{"compound": "Y3MgRhPt2Zn2", "space_group": "Amm2", "method": "DFT-r2SCAN", "reflectivity for light of wavelength 450 nm [%]": 46, "reflectivity for light of wavelength 550 nm [%]": 45, "reflectivity for light of wavelength 633 nm [%]": 61, "reflectivity for light of wavelength 650 nm [%]": 62}
{"compound": "Ba2NiCuIn6 intermetallic", "space_group": "R-3m", "method": "DFT-r2SCAN", "reflectivity for light of wavelength 450 nm [%]": 60, "reflectivity for light of wavelength 550 nm [%]": 64, "reflectivity for light of wavelength 633 nm [%]": 70, "reflectivity for light of wavelength 650 nm [%]": 70}